r2SCAN+rVV10 predicts that Nb4Cu4BiLiCs10Te20 in C2, monoclinic has a magnetic moment of 0.00 μB per atom.
Measurements on CoLaO3 (perovskite, pseudocubic) find a saturation moment per atom of 0.7 μB (10 K, per Co, at 25 kOe in plane; epitaxial film, tensile-strained on SrTiO3/Si(100), SQUID magnetometry). r2SCAN+U predicts that CoLaO3 in R-3c, rhombohedral has a magnetic moment of 0.00 μB per atom.
HSE06 predicts that Ga2O3 in C2/c, monoclinic has a magnetic moment of 0.00 μB per atom.
r2SCAN predicts that Lu2FeIr5B2 in P4/mbm has a magnetic moment of 0.45 μB per atom.
r2SCAN gives RuAlO4 in Cmmm, orthorhombic a magnetic moment of 0.00 μB per atom.
HSE06 predicts that Ti12Hf3PtO32 in C2, monoclinic has a magnetic moment of 0.00 μB per atom.
r2SCAN gives Y5SiSe4 in I4/m, tetragonal a magnetic moment of 0.00 μB per atom.
r2SCAN gives CaV3Sb4 in Fmmm a magnetic moment of 0.00 μB per atom.